Computed values

I/Rh(111) with 5.4 I atoms nm⁻² adsorbed on the originally clean surface, 0.75 nm² supercell | r2SCAN+rVV10 (remark: r2SCAN+rVV10's magnetism here may be an artefact) | number of broken back bonds in the cell: 0
HBr-adsorbed MgO(100) (surface density 2.8 HBr nm⁻², no preadsorbed species), 1.41 nm² supercell | r2SCAN+rVV10 (remark: a rebuilt layer, which a real surface needn't reach) | number of broken back bonds in the cell: 5